Computed values

crystal	space group	measured	method	calculated energy gap including spin-orbit interaction [eV]
Na$_{2}$ScPaSe$_{4}$	P2/m, monoclinic	-	r2SCAN meta-GGA	0.00
SrSb$_{2}$	Pnma, orthorhombic	-	HSE06 hybrid DFT	0.00
Sn$_{2}$SbO$_{6}$	P4$_{2}$/mnm, tetragonal	-	r2SCAN meta-GGA	0.00
Ta8Pt	I4/mmm	-	r2SCAN meta-GGA	0.00
Pt$_{5}$AlSb	P4/mmm, tetragonal	-	HSE06 hybrid DFT	0.00
Sr$_{3}$Au$_{2}$As$_{4}$	C2/m, monoclinic	-	r2SCAN+rVV10	0.00
LaIr$_{2}$Al$_{3}$	P6/mmm, hexagonal	-	r2SCAN meta-GGA	0.00
Pt$_{4}$AlSi$_{3}$	Pm, monoclinic	-	r2SCAN meta-GGA	0.00
Cs$_{4}$CaHg$_{3}$F$_{12}$	Im$\bar{3}$m, cubic	-	r2SCAN meta-GGA	1.92
Y4Ir3Ag	R-3m	-	r2SCAN meta-GGA	0.00
Sr2AlSnS5	Cmc21	-	HSE06 hybrid DFT	0.00
LaAu$_{4}$In	F$\bar{4}$3m, cubic	-	r2SCAN meta-GGA	0.00
Ca$_{2}$Pd$_{2}$Pt	C2/c, monoclinic	-	r2SCAN meta-GGA	0.00
CeAg3I8	R-3m	-	r2SCAN+rVV10	0.00
Zr$_{2}$Ir	Pnma, orthorhombic	Zr2Ir (I4/mcm): band gap = 0 eV (a metal, no gap)	r2SCAN meta-GGA	0.00
CuSbS	Pmn2$_{1}$, orthorhombic	-	HSE06 hybrid DFT	0.00
YNiSb	P6$_{3}$mc, hexagonal	-	HSE06 hybrid DFT	0.00
Hf$_{2}$PtP	P2$_{1}$/m, monoclinic	-	r2SCAN meta-GGA	0.00
Ca$_{2}$Pt$_{4}$CuSi$_{3}$	P$\bar{4}$m2, tetragonal	-	r2SCAN meta-GGA	0.00
Ba$_{6}$PtAg	P$\bar{3}$1c, trigonal	-	r2SCAN meta-GGA	0.00
CrW2TeO12	P1	-	HSE06 hybrid DFT	3.07
Na$_{4}$GaNp$_{3}$S$_{8}$	R$\bar{3}$m, rhombohedral	-	r2SCAN meta-GGA	0.00
ScWC$_{2}$	P6$_{3}$/mmc, hexagonal	-	r2SCAN meta-GGA	0.00
Ta$_{2}$WMo$_{3}$	Cmmm, orthorhombic	-	r2SCAN meta-GGA	0.00